Simulation summary

When CoRuAl2 (space group P4/mmm) is calculated with DFT (r2SCAN), the g(EF) is 0.40 per eV per atom. When In2SnMoO8 (space group Cmmm) is calculated with r²SCAN shifted to the HSE06 gap, the refractive index for 589 nm light polarised parallel to the a-axis is 2.41, the b-axis refractive index at 589 nm is 2.23 and the real part of the refractive index for E ∥ c at 589 nm is 2.52. When Rh2SbTe2 (space group P63/mmc) is calculated with r²SCAN+rVV10, the reflectance at 450 nm is 47 %, the reflectance at 550 nm is 52 %, the reflectance at 633 nm is 59 % and the reflectance at 650 nm is 61 %. We ran DFT (r2SCAN) on ZrPdCuIn (space group F-43m) and found that its position of the reflectivity dip is 430 nm and its reflectivity at the bottom of the spectral dip is 37 %. When SrBe2H6 (space group C2/m) is calculated with DFT (r2SCAN), the EFG Vzz (Sr) is -4.99 ×10²¹ V/m², the asymmetry parameter of the electric field gradient at Sr is 0.71, the magnitude of CQ(Sr) is 36.8 MHz, the highest ν_NQR(Sr) is 5.88 MHz, the EFG Vzz (Be) is 0.67 ×10²¹ V/m² and the asymmetry parameter of the electric field gradient at Be is 0.85. When Fe3Ge2 (space group P-6m2) is calculated with DFT (r2SCAN), the real part ε1 of the complex permittivity for 633 nm light is -0.85 and the ε2 at 633 nm is 24. We ran r²SCAN+rVV10 on BaSrAs (space group P21/m) and found that its Ba 5p PDOS per atom integrated over occupied states is 6.0, its EF-referenced center of mass of the occupied Ba 5p partial DOS is -14.23 eV, its As 4s PDOS per atom integrated over occupied states is 1.8, its EF-referenced center of mass of the occupied As 4s partial DOS is -9.83 eV, its As 4p PDOS per atom integrated over occupied states is 5.0 and its EF-referenced center of mass of the occupied As 4p partial DOS is -1.86 eV. We ran DFT (r2SCAN) on SrGa3(BO3)4 (space group R32) and found that its minimum B–O interatomic distance is 1.36 angstrom, its minimum Ga–O interatomic distance is 1.91 angstrom and its minimum Sr–O interatomic distance is 2.47 angstrom. We ran DFT (r2SCAN) on Li8HgAl2 (space group R-3m) and found that its worst-axis resistivity scaling figure of merit ρ0 × λ is 13.7 ×10⁻¹⁶ Ω m². When Rb3NaCr2Cl9 (space group P-3m1) is calculated with r²SCAN+U+rVV10, the me* (∥ ab) is 0.77 m0 and the electron effective mass along c is 1.2 m0. When Ti3MnRu2 (space group P4/mmm) is calculated with DFT (r2SCAN), the plasma frequency ωp is 3.36 eV, the square root of the mean-square Fermi velocity is 4.62 ×10⁵ m/s, the ρ0λ product is 20.9 ×10⁻¹⁶ Ω m², the lowest plasma frequency ωp is 1.79 eV, the largest principal plasma frequency is 3.92 eV and the product of resistivity and electron mean free path along the most favourable axis is 15.4 ×10⁻¹⁶ Ω m². We ran DFT (r2SCAN) on Ti2Co2Ir2ZnGa (space group P-4m2) and found that its minimum Ir–Ga interatomic distance is 2.58 angstrom, its minimum Ti–Ir interatomic distance is 2.58 angstrom, its minimum Co–Zn interatomic distance is 2.59 angstrom and its minimum Ti–Co interatomic distance is 2.59 angstrom. When Ba3In2Ga2 (space group C2/m) is calculated with DFT (r2SCAN), the Ga 4s PDOS per atom integrated over occupied states is 1.2, the EF-referenced center of mass of the occupied Ga 4s partial DOS is -6.17 eV, the Ga 4p PDOS per atom integrated over occupied states is 2.6 and the EF-referenced center of mass of the occupied Ga 4p partial DOS is -2.05 eV. We ran r²SCAN+rVV10 on C4H6Cl4N2Zr (space group P21/c) and found that its EFG Vzz (Zr) is 3.09 ×10²¹ V/m², its asymmetry parameter of the electric field gradient at Zr is 0.80, its magnitude of CQ(Zr) is 13.1 MHz and its highest ν_NQR(Zr) is 3.60 MHz. We ran r²SCAN+rVV10 on Cs2HBr (space group R3m) and found that its me* (∥ ab) is 0.53 m0 and its electron effective mass along c is 0.45 m0. We ran r²SCAN+U+rVV10 shifted to the HSE06 gap on RbCoBr3 (space group P63/mmc) and found that its real part of the refractive index at 589 nm with the electric field perpendicular to c is 1.88 and its real part of the refractive index for E ∥ c at 589 nm is 1.91.